compound  symmetry  system  functional  remark  result
monoclinic HfO2  P21/c  C on O's site next to Zr on Hf's site, charge -1, spin 1/2, on the O site with 4 Hf at a mean 2.20 Å, about C1 symmetry, nucleus: O with 4 Hf at 2.15 to 2.23 Å, 2.68 Å from the atom with the most spin  DFT-HSE06  this charge is never the stable one  ¹⁷O isotropic hyperfine coupling constant -11.6 MHz; ¹⁷O anisotropic hfi parameter (A∥ − a)/2 -5.38 MHz; oxygen-17 quadrupole coupling constant (QCC) -0.70 MHz; ηQ 0.22; spin density integrated over the atom's Voronoi cell 0.034 electrons; integrated s spin density inside the atomic PAW sphere 0.001 electrons
alpha-Al2O3  R-3c  La on Al's site next to a vacancy of O, charge +1, spin 1/2, about C1 symmetry, nucleus: O with 4 Al at 1.85 to 1.98 Å, 1.95 Å from the atom with the most spin  r²SCAN on HSE06 geometries  in a test radical the isotropic part was over 25% off the all-electron value  ¹⁷O isotropic hyperfine coupling constant -55.6 MHz; ¹⁷O anisotropic hfi parameter (A∥ − a)/2 -7.84 MHz